Simulation summary

Calculations on Bi2RuFeO6 (space group R3) (+2% biaxial strain in the (0001) plane) with PET-OMat-S (machine-learned potential) yield a strain energy of 6.851 meV/atom and an avg. in-plane stress (+ = tension) of 4.141 GPa.

Calculations on orthorhombic RuSe$_2$ (space group Pnnm, orthorhombic) (uniaxial strain ∥ [010]: -2.4%, transverse dimensions constant) with DFT-PBEsol yield a strain energy of 11.62 meV/atom and a uniaxial stress σ (positive in tension) of -8.674 GPa.

Calculations on orthorhombic Nb$_2$O$_5$ (space group Pbam, orthorhombic) (biaxially strained by -0.75% in the (001) plane) with DFT-r2SCAN yield a strain energy of 0.577 meV/atom and an avg. in-plane stress (+ = tension) of -0.714 GPa.

With GFN1-xTB (tight binding), we obtain for cubic Si$_7$Ge (space group P-43m, cubic) (ε$_{biax}$ = +2.4% in the (001) plane, all other strains zero) a strain energy of 13.48 meV/atom and an avg. in-plane stress (+ = tension) of 3.714 GPa.

With DFT-PBEsol, we obtain for NASICON-type RbSn$_2$P$_3$O$_{12}$ (ε_[0001] = +1.6%, uniaxial) a strain energy of 1.231 meV/atom and a uniaxial stress σ (positive in tension) of 1.960 GPa.

With DFT-r2SCAN, we obtain for monoclinic HfZr$_2$TiO$_8$ (space group Cm, monoclinic) (biaxially strained by +0.75% in the (010) plane) a strain energy of 1.432 meV/atom and an avg. in-plane stress (+ = tension) of 2.473 GPa.

With MACE-MPA-0 (machine-learned potential), we obtain for monoclinic Ta$_2$NbN$_3$ (space group Cm, monoclinic) (biaxially strained by -2.4% in the (001) plane) a strain energy of 24.98 meV/atom and an avg. in-plane stress (+ = tension) of -15.94 GPa.

Calculations on tetragonal Ni$_2$PCl (space group P-4m2, tetragonal) (biaxially strained by -0.8% in the (110) plane) with PET-OMat-S (machine-learned potential) yield a strain energy of 0.712 meV/atom and an avg. in-plane stress (+ = tension) of -0.897 GPa.

Calculations on hexagonal WMo$_3$S$_8$ (space group P-6m2, hexagonal) (ε$_{biax}$ = +2% in the (0001) plane, all other strains zero) with GFN1-xTB (tight binding) (remark: doubtful: it relaxed to a cell whose proportions differ from the given one's by over 8%) yield a strain energy of 8.706 meV/atom and an avg. in-plane stress (+ = tension) of 3.818 GPa.

Calculations on trigonal CsKHfF$_6$ (space group P3m1, trigonal) (biaxially strained by +1.2% in the (0001) plane) with PET-OMat-S (machine-learned potential) yield a strain energy of 0.710 meV/atom and an avg. in-plane stress (+ = tension) of 0.495 GPa.

Calculations on ZrTiSe4 (space group P2/m) (+1% biaxial strain in the (100) plane, other dimensions held) with PBE+D3(BJ) yield a strain energy of 1.667 meV/atom and an avg. in-plane stress (+ = tension) of 1.303 GPa.

Calculations on ScAlN2 (space group C2/m) (-1.6% biaxial strain in the (010) plane) with DFT-PBEsol yield a strain energy of 8.441 meV/atom and an avg. in-plane stress (+ = tension) of -8.826 GPa.

Calculations on rhombohedral GeBiSbSe$_4$ (space group R3m, rhombohedral) (biaxially strained by -0.75% in the (0001) plane) with PET-OMat-S (machine-learned potential) (remark: doubtful: it relaxed to a cell whose proportions differ from the given one's by over 8%) yield a strain energy of 0.536 meV/atom and an avg. in-plane stress (+ = tension) of -0.428 GPa.

Calculations on chalcopyrite InGaP$_2$ (biaxially strained by -3% in the (001) plane) with DFT-PBEsol yield a strain energy of 15.26 meV/atom and an avg. in-plane stress (+ = tension) of -3.684 GPa.

With DFT-PBE, we obtain for rutile GeO$_2$ (space group P4$_2$/mnm, tetragonal) (ε$_{biax}$ = +2% in the (100) plane, all other strains zero) a strain energy of 11.59 meV/atom and an avg. in-plane stress (+ = tension) of 9.701 GPa.

Calculations on rhombohedral HfTiC (space group R3m, rhombohedral) (biaxially strained by -0.5% in the (0001) plane) with MACE-MPA-0 (machine-learned potential) yield a strain energy of 0.795 meV/atom and an avg. in-plane stress (+ = tension) of -1.740 GPa.

With EAM (force field), we obtain for cubic Au$_2$Pb (space group Fd-3m, cubic) (biaxially strained by +1.6% in the (001) plane) a strain energy of 2.935 meV/atom and an avg. in-plane stress (+ = tension) of 1.369 GPa.

Calculations on rhombohedral ZnSe (space group R3m, rhombohedral) (biaxially strained by +1% in the (0001) plane) with Stillinger-Weber (force field) yield a strain energy of 1.611 meV/atom and an avg. in-plane stress (+ = tension) of 1.163 GPa.

With r²SCAN+D3(BJ), we obtain for a sheet of Zn2PBr (+1.5% uniaxial strain along a shortest lattice vector) a strain energy of 1.324 meV/atom and a uniaxial stress (tension positive) of 0.842 N/m.

Calculations on calomel (HgCl) (biaxially strained by -2% in the (100) plane) with r²SCAN+D3(BJ) yield a strain energy of 2.498 meV/atom and an avg. in-plane stress (+ = tension) of -0.741 GPa.

Calculations on orthorhombic LiPt$_4$Au$_2$Cd (space group Pmmm, orthorhombic) (biaxially strained by +1.2% in the (001) plane) with PET-MAD-S 1.6 (machine-learned potential) yield a strain energy of 1.751 meV/atom and an avg. in-plane stress (+ = tension) of 1.413 GPa.

Calculations on trigonal InGaAlP$_3$ (space group P3m1, trigonal) (ε$_{biax}$ = -3% in the (0001) plane, all other strains zero) with PET-OMat-S (machine-learned potential) yield a strain energy of 23.46 meV/atom and an avg. in-plane stress (+ = tension) of -5.880 GPa.

With PET-OMAD-S (machine-learned potential), we obtain for monoclinic Pt$_2$CuAl$_5$ (space group Pm, monoclinic) (biaxially strained by -1.5% in the (010) plane) (remark: doubtful: it relaxed to a cell whose proportions differ from the given one's by over 8%) a strain energy of 3.368 meV/atom and an avg. in-plane stress (+ = tension) of -2.336 GPa.

With MACE-MPA-0 (machine-learned potential), we obtain for monoclinic Pt$_4$GeSi$_3$ (space group Pm, monoclinic) (ε_[010] = -1%, uniaxial) a strain energy of 0.626 meV/atom and a uniaxial stress σ (positive in tension) of -1.289 GPa.